* silver indium gallium telluride (Ag2InGaTe4) (I-4, no. 82), (110) surface plane: r2SCAN meta-GGA surface energy σ 0.5 J/m²
* calcium bismuth oxide (CaBi2O5) (Pbca, no. 61): r2SCAN+rVV10 net magnetization 0.0 μB per atom
* indium aluminum nitride (InAlN2) (Pna2_1, no. 33): HSE06 hybrid DFT κ_ph(300 K) along a from HSE06 Boltzmann transport calculations 52.62 W m-1 K-1, HSE06 phonon thermal conductivity in the b direction at room temperature from Boltzmann transport theory 56.39 W m-1 K-1, lattice thermal conductivity along the c axis at room temperature (BTE, HSE06) 55.63 W m-1 K-1, thermal-conductivity-weighted median phonon mean free path at room temperature from HSE06 BTE calculations 596.0 nm, directionally averaged lattice thermal conductivity κ_L of the isotopically pure crystal at room temperature from the HSE06 phonon BTE 55.15 W m-1 K-1, relative contribution of four-phonon processes to the scattering of heat-carrying modes at room temperature, from the Boltzmann transport equation with HSE06 2.8 %
* lead titanium oxide (PbTiO4) (I4_1md, no. 109): HSE06 hybrid DFT theoretical E_gap 2.5 eV